DFT (r2SCAN) predicts that AlCu2 (Cmcm, no. 63) has a shear modulus of 50.5 GPa, a Young's modulus of 136 GPa, a Poisson ratio of 0.35, a density of 6.93 g/cm³, a hydrostatic bulk modulus of 146 GPa and a universal anisotropy index of 3.2.
DFT (r2SCAN) gives ZnPd12Y4 (Im-3m, no. 229) an elastic constant (C11) of 193 GPa, an elastic constant (C12) of 109 GPa and an elastic constant (C44) of 42.9 GPa.